First-principles data

Compound; Space group; Theory; Result
MgZn2O3; No. 8; DFT (PBE); "lattice constant a 17.08 Å; lattice constant b 3.298 Å; lattice constant c 5.249 Å; density 4.561 g/cm³; mean distance to the nearest neighbour 1.995 Å; β of the conventional cell 90.00 °"
Ca2IrCrO6; No. 2; PBE+U; "lattice constant a 5.393 Å; lattice constant b 5.582 Å; lattice constant c 7.697 Å"